Calculated properties

DFT-HSE06 run on BaSi₂O₂N₂ [Pbcn, orthorhombic], F_O defect finished: ε(+1/-1) − Ev = 4.29 eV, Ec − ε(+1/-1) = 0.15 eV
DFT-HSE06 run on SrCaMn2O6 [Pmc21], (010) surface, ending in 2 O over O, from the bulk band edges finished: VBM depth below vacuum = 6.95 eV
DFT-HSE06 run on Cs3MgH5 [I4/mcm], (110) surface, ending in Cs2H2 over Cs, from the bulk band edges finished: VBM depth below vacuum = 4.05 eV
DFT-r2SCAN run on SrRuO3 [Pnma], neutral O vacancy, site 8d at 0.22 0.53 0.72, O-rich finished: formation energy E_f = 3.99 eV
DFT-HSE06 run on HfO2 [Pca21], Ta on Hf's site next to Y on Hf's site (remark: some electrons of Ta_Hf–Y_Hf(-6) may be the host's own; Ta_Hf–Y_Hf(-6) may not be converged; shallow levels aren't counted) finished: lowest stable charge state = -6 e
r2SCAN with HSE06 band edges run on Sr2YTaO6 [P21/c], Ta vacancy, in the growth that favours it most finished: ΔEf(q = -5) with the Fermi energy at the VBM = 18.84 eV
DFT-HSE06 run on cubic BaF₂, Cl_F defect finished: ε(+2/0) − Ev = 1.74 eV, Ec − ε(+2/0) = 7.03 eV, acceptor ionization energy (0/-1) = 8.69 eV, Ec − ε(0/-1) = 0.08 eV
r2SCAN+rVV10 run on Ag2Al2Te3S [C2], (001) surface, ending in Ag over Te, from the bulk band edges finished: VBM depth below vacuum = 5.41 eV
r2SCAN+rVV10 run on MnPdO₆ [P1, triclinic] finished: exfoliation energy per unit area = 22.8 meV/Å², E_exfol/atom = 61 meV/atom, vacuum level difference between the two sides of the monolayer = 0.42 eV, vertical distance between the top and bottom atoms of a layer = 2.14 Å
r2SCAN with HSE06 band edges run on GaNbO₄ [C2/m, monoclinic], Ti_Nb defect finished: full width at half maximum of the emission band at 300 K for electron capture at charge 0 = 0.73 eV
DFT-r2SCAN run on D022 TiAl₃, dilute Cu solute (remark: it replaces Ti) finished: enthalpy of solution at saturation = 0.88 eV, volume difference relative to the pure host = -2.8 Å³ per solute atom
DFT-HSE06 run on β-Si₃N₄, Hᵢ defect finished: ε(+1/-1) − Ev = 3.33 eV, Ec − ε(+1/-1) = 2.45 eV